Computed values

Co3AgCu3 [R3m] was studied in r²SCAN, where its density of states within about 0.2 eV of the Fermi level equals 0.555 states/eV per atom, its spin polarisation near the Fermi level equals -51.91 % and its largest spin moment on one atom equals 1.960 μB. Within r²SCAN, monoclinic MnO<sub>8</sub>V<sub>3</sub> [C2] (remark: not the ground state) is found to have a density of states within about 0.4 eV of the Fermi level of 0.225 states/eV per atom, a spin polarisation near the Fermi level of 69.21 % and a largest spin moment on one atom of 3.988 μB. tetragonal Cs<sub>2</sub>O<sub>4</sub>Te [I4/mmm] was studied in PBEsol, where its electron effective mass equals 0.72 m_e. Within r²SCAN, tetragonal Pt [I4/mmm] is found to have a lattice constant a of 3.378 Å and a lattice constant c of 2.712 Å. The (11-20) surface of SrPdP [P63/mmc] (6.1 Å film) was studied in BLYP, where its work function equals 3.0 eV. The (001) facet of orthorhombic C<sub>5</sub>Nb<sub>2</sub>Ta<sub>3</sub> [Immm] (15.7 Å film) was studied in BEEF-vdW (remark: doubtful: it includes the strain energy of another functional's geometry), where its surface energy equals 3.5 J/m2. An Al-on-Fe substitution in L12 FeNi<sub>3</sub> (1 in 8) was studied in r²SCAN, where its substitution energy equals -1.1 eV. Within HSE06, the (110) facet of tetragonal Nb<sub>8</sub>Sn [I4/mmm] (13.9 Å film) (remark: doubtful: it includes the strain energy of another functional's geometry) is found to have a surface energy of 2.7 J/m2.